{"formula": "Sb2Se2Te", "sg": "R3m", "case": "Hg_Sb center (next to 3 Se and 3 Te), 1 in 14", "xc": "LDA", "calculated widest gap near the Fermi level [eV]": 0.216, "calculated gap between filled and empty levels [eV]": 0.000}
{"formula": "hexagonal InGaO3", "sg": "P63/mmc", "case": "Ru_Ga center, 1 in 6", "measured": "undoped InGaO3 (β-Ga2O3 type, C2/m): band gap 3.3 eV (approximate)", "xc": "r2SCAN", "calculated widest gap near the Fermi level [eV]": 1.072}
{"formula": "Na2ScAgCl6", "sg": "R3", "case": "neutral Cl interstitial, 30-atom cell", "xc": "PBEsol", "calculated widest gap near the Fermi level [eV]": 2.617, "calculated gap between filled and empty levels [eV]": 0.062}
{"formula": "ScGeSb3Te7", "sg": "P3m1", "case": "Zn_Sb center (site 3 of 3), 1 in 9", "xc": "B1WC", "calculated widest gap near the Fermi level [eV]": 0.702, "calculated gap between filled and empty levels [eV]": 0.000}
{"formula": "AgNCO", "sg": "P21/m", "xc": "DD-r2SCANH", "calculated widest gap near the Fermi level [eV]": 3.897, "calculated gap between filled and empty levels [eV]": 3.897}
{"formula": "RbRuCl6", "sg": "R-3m", "xc": "GW (G0W0 from r2SCAN)", "calculated widest gap near the Fermi level [eV]": 2.640, "calculated gap between filled and empty levels [eV]": 2.640}
{"formula": "Zn6SSe2Te3", "sg": "Cm", "case": "S_Te^× center (site 2 of 3), 24-atom cell", "xc": "HSE06", "calculated widest gap near the Fermi level [eV]": 1.468, "calculated gap between filled and empty levels [eV]": 1.468}
{"formula": "Sc2CdSnO6", "sg": "R3", "xc": "HSE06", "calculated widest gap near the Fermi level [eV]": 4.318, "calculated gap between filled and empty levels [eV]": 4.318}